DFT results

Si dangling bond (backed by two Ge and one Si) with added S near the interface of HfO2/SiO2 on Si0.75Ge0.25(001) strained to Si, lower Si0.75Ge0.25 (001) face against SiO2, interface 4, 0.6 Å into Si0.75Ge0.25; DFT (r2SCAN) (remark: one site in one model; shallow levels aren't counted; a lower structure may be missing; the passivant also bonds to other atoms); charge state stable throughout the band gap of Si0.75Ge0.25: -1 e
SiO2 on fully strained Si0.75Ge0.25(110) (a∥ = a_Si), Si dangling bond (backed by three Si, a centre of the Pb family) with added F near the interface, distance from interface 2 into the Si0.75Ge0.25: 0.8 Å; DFT (r2SCAN) (remark: one site in one model; shallow levels aren't counted; a lower structure may be missing); charge state stable throughout the band gap of Si0.75Ge0.25: 0.00 e